{"compound": "O4SiTh", "space_group": "P21/c, #14", "method": "py-sc-fermi, on r2SCAN's energies with HSE06's band edges", "E_CBM − E_F (T = 300 K) [eV]": 1.55, "log10 of the dissolved n-type dopant concentration (atoms/cm³)": 18.5}